We ran r2SCAN with HSE06 band edges on a niobium-for-silicon substitution in Mg2Si2As3P (space group C2) (in the growth limit that most favours this defect) and found that its formation energy ΔEf with the Fermi level at the center of the bandgap is 2.41 eV.
When a fluorine-for-oxygen substitution in Sr6Y2Al4O15 (space group C2) (4c site (0.07, 0.61, 0.69), most favorable growth conditions for this defect) is calculated with r2SCAN with HSE06 band edges (remark: further charges may be stable), the formation energy ΔEf with the Fermi level at the center of the bandgap is -0.91 eV.
We ran r2SCAN with HSE06 band edges on interstitial Sr in Sr7GeN6 (space group Pbcn) (in equilibrium with the phases into which the crystal would decompose) (remark: further charges may be stable) and found that its formation energy ΔEf with the Fermi level at the center of the bandgap is 1.78 eV.
We ran r2SCAN with HSE06 band edges on an aluminum-for-magnesium substitution in clinopyroxene CaMgGe2O6 (in the growth limit that most favours this defect) and found that its formation energy ΔEf with the Fermi level at the center of the bandgap is -0.40 eV.